When the initial uptake of tetrakis(dimethylamido)hafnium after the inhibitor HCOOH (100 Pa; a full layer wherever it stays) on bare W(110) vs. amorphous Si₃N₄ (4.3 nm⁻² NH₂, 4.3 nm⁻² NH) (P_prec = 10 Pa) is calculated with transition-state theory on r2SCAN+rVV10 (no better than guessing on published processes) (remark: this method missed its lab check on sticking probabilities; first steps on ideal surfaces, not a film's selectivity; one patch of a glass that a learned potential made; the slab has a lower form; this approach missed its lab check on selectivity; uptake on Si3N4 is rough; uptake on W(110) may be too high), the log10 of the uptake rate ratio of W(110) to Si₃N₄ at 150 °C is -5.9 and the log10 of the uptake rate ratio of W(110) to Si₃N₄ at 250 °C is -5.2.